Calculated properties

gas-phase dissociative ionization e⁻ + MgCl(OiPr) → Mg(OiPr)⁺ (rearranged) + Cl + 2 e⁻
functional: CCSD(T)//ωB97X-D3(BJ)
remark: not checked against measurements
thermodynamic threshold energy at 0 K: 11.91 eV